DFT results

HfW2Si6 (space group C2/m); PBE; average nearest-neighbor distance at the 10-coordinate Hf site 2.760 Å